First-principles data

DFT-r2SCAN gives the CsCl-type NiAl(110) / about 10 Å of melt-quenched W2N / CsCl-type NiAl(110) junction (the lowest in energy of 3 small samples, listed from the bottom up, close-packed rows parallel) (remark: a learned potential made the glass; the film has reacted with the leads) a net Bader charge on the lower NiAl per unit interface area of 4.7 e/nm², a net Bader charge of the W2N normalised by interface area of -7.3 e/nm² and a net Bader charge per area σ_Bader of the upper NiAl of 2.6 e/nm².
DFT-r2SCAN gives the CsCl-type NiAl(110) / 6 atomic planes of Ta-terminated anti-CdI2-type Ta2N(0001) / CsCl-type NiAl(110) junction (listed from the bottom up, matched at 8:11:8 surface cells, strained by up to 3.2%, each crystal's close-packed rows turned from the last one's by 8° then 8°) (remark: an idealized interface) a net Bader charge on the lower NiAl per unit interface area of -1.2 e/nm², a net Bader charge of the Ta2N normalised by interface area of 2.3 e/nm² and a net Bader charge per area σ_Bader of the upper NiAl of -1.2 e/nm².
DFT-r2SCAN predicts that the CsCl-type NiAl(110) / 4 atomic planes of hcp Ru(0001) / CsCl-type NiAl(110) junction (listed from the bottom up, matched at 7:13:7 surface cells, strained by up to 1.4%, close-packed rows parallel) (remark: an idealized interface) has a net Bader charge on the lower NiAl per unit interface area of 5.2 e/nm², a net Bader charge of the Ru normalized to interface area of -10.5 e/nm² and a net Bader charge per area σ_Bader of the upper NiAl of 5.2 e/nm².
DFT-r2SCAN gives the CsCl-type NiAl(110) / CsCl-type IrAl(110) junction (listed from the bottom up, strained by up to 2.3%, close-packed rows parallel) (remark: an idealized interface) a net Bader charge on the lower NiAl per unit interface area of 3.2 e/nm² and a net Bader charge per area σ_Bader of the upper IrAl of -3.2 e/nm².